optB88-vdW on rev-vdW-DF2 geometries predicts that an ordered monolayer of the phosphonic acid C4H11O3P (R-PO(OH)2 → RPO3H* + ½ H2, R = butyl) on clean Nb(110) (molecules packed at 3.72 per nm², 2 to a cell) (remark: not checked against measurements; noisy by about 0.05 eV) has a φ (uncoated substrate) of 4.71 eV.
optB88-vdW on rev-vdW-DF2 geometries predicts that an ordered monolayer of the thiol C12H26S (R-SH → RS* + ½ H2, R = dodecyl) on bare Re(0001) (3.81 molecules per nm², 1 per cell) (remark: not checked against measurements; noisy by about 0.05 eV) has a φ (uncoated substrate) of 5.26 eV.
BEEF-vdW on rev-vdW-DF2 geometries gives an ordered monolayer of the thiol C10H5F17S (R-SH → RS* + ½ H2, R = 1H,1H,2H,2H-perfluorodecyl) on bare β-Mo$_{2}$N-type tetragonal W$_{2}$N(001) (molecules packed at 2.73 per nm², 1 to a cell) (remark: not checked against measurements) a φ (uncoated substrate) of 4.18 eV.
optB88-vdW on rev-vdW-DF2 geometries predicts that an ordered monolayer of the phosphonic acid C7H9O3P (R-PO(OH)2 → RPO3H* + ½ H2, R = benzyl) on clean Au(111) (molecules packed at 4.58 per nm², 2 to a cell) (remark: not checked against measurements; noisy by about 0.05 eV; without the herringbone reconstruction) has a φ (uncoated substrate) of 5.50 eV.
optB88-vdW on rev-vdW-DF2 geometries predicts that an ordered monolayer of the carboxylic acid C12H25NO2 (R-COOH → RCOO* + ½ H2, R = 11-aminoundecyl) on clean Ni(111) (molecules packed at 5.5 per nm², 2 to a cell) (remark: not checked against measurements; noisy by about 0.05 eV) has a φ (uncoated substrate) of 5.39 eV.
optB88-vdW on rev-vdW-DF2 geometries predicts that an ordered monolayer of the alcohol C4H10O (R-OH → RO* + ½ H2, R = butyl) on clean Al(111) (molecules packed at 4.84 per nm², 1 to a cell) (remark: not checked against measurements; noisy by about 0.05 eV) has a φ (uncoated substrate) of 4.26 eV.
BEEF-vdW on rev-vdW-DF2 geometries predicts that an ordered monolayer of the carboxylic acid C11H5F17O2 (R-COOH → RCOO* + ½ H2, R = 1H,1H,2H,2H-perfluorodecyl) on bare WC(0001), ending in W (molecules packed at 2.73 per nm², 1 to a cell) (remark: not checked against measurements) has a φ (uncoated substrate) of 5.09 eV.
BEEF-vdW on rev-vdW-DF2 geometries predicts that an ordered monolayer of the phosphonic acid C12H27O3P (R-PO(OH)2 → RPO3H* + ½ H2, R = dodecyl) on bare (0001) surface of θ-TaN ending in an Ta layer (molecules packed at 3.36 per nm², 1 to a cell) (remark: not checked against measurements) has a φ (uncoated substrate) of 5.25 eV.
r2SCAN+rVV10 on rev-vdW-DF2 geometries predicts that an ordered monolayer of the carboxylic acid C13H10O2 (R-COOH → RCOO* + ½ H2, R = biphenyl-4-yl) on clean Ir(111) (molecules packed at 4.49 per nm², 2 to a cell) (remark: not checked against measurements) has a φ (uncoated substrate) of 5.64 eV.
BEEF-vdW on rev-vdW-DF2 geometries gives an ordered monolayer of the amine C6H7N (R-NH2 → RNH2*, R = phenyl) on bare CoSi2(111), ending in a Si-Co-Si trilayer (molecules packed at 3.28 per nm², 2 to a cell) (remark: not checked against measurements) a φ (uncoated substrate) of 5.37 eV.
optB88-vdW on rev-vdW-DF2 geometries predicts that an ordered monolayer of the amine C6H7N (R-NH2 → RNH2*, R = phenyl) on clean Pt(111) (molecules packed at 5 per nm², 2 to a cell) (remark: not checked against measurements; noisy by about 0.05 eV) has a φ (uncoated substrate) of 5.98 eV.
optB88-vdW on rev-vdW-DF2 geometries predicts that an ordered monolayer of the carboxylic acid C11H5F17O2 (R-COOH → RCOO* + ½ H2, R = 1H,1H,2H,2H-perfluorodecyl) on clean Cu(110) (molecules packed at 2.79 per nm², 1 to a cell) (remark: not checked against measurements; noisy by about 0.05 eV) has a φ (uncoated substrate) of 4.77 eV.
optB88-vdW on rev-vdW-DF2 geometries predicts that an ordered monolayer of the carboxylic acid C9H18O2 (R-COOH → RCOO* + ½ H2, R = octyl) on clean Pd(111) (molecules packed at 3.81 per nm², 1 to a cell) (remark: not checked against measurements; r2SCAN+rVV10's magnetism here may be an artefact; noisy by about 0.05 eV) has a φ (uncoated substrate) of 5.59 eV.
BEEF-vdW on rev-vdW-DF2 geometries predicts that an ordered monolayer of the phosphonic acid C18H39O3P (R-PO(OH)2 → RPO3H* + H*, R = octadecyl, H* on a surface anion) on bare RuO2(110) (3.4 molecules per nm², 2 per cell) (remark: not checked against measurements; r2SCAN+rVV10's magnetism here may be an artefact) has a φ (uncoated substrate) of 5.79 eV.
r2SCAN+rVV10 on rev-vdW-DF2 geometries predicts that an ordered monolayer of the amine C8H19N (R-NH2 → RNH2*, R = octyl) on clean Ti(0001) (molecules packed at 5.39 per nm², 2 to a cell) (remark: not checked against measurements; r2SCAN+rVV10's magnetism here may be an artefact) has a φ (uncoated substrate) of 4.63 eV.
rev-vdW-DF2 gives an ordered monolayer of the carboxylic acid C12H22O2 (R-COOH → RCOO* + ½ H2, R = undec-10-enyl) on clean Mo(110) (molecules packed at 4.77 per nm², 1 to a cell) (remark: not checked against measurements) a φ (uncoated substrate) of 4.83 eV.
optB88-vdW on rev-vdW-DF2 geometries predicts that an ordered monolayer of the phosphonic acid C6H6F9O3P (R-PO(OH)2 → RPO3H* + ½ H2, R = 1H,1H,2H,2H-perfluorohexyl) on clean Ta(110) (molecules packed at 3.26 per nm², 1 to a cell) (remark: not checked against measurements; noisy by about 0.05 eV) has a φ (uncoated substrate) of 4.97 eV.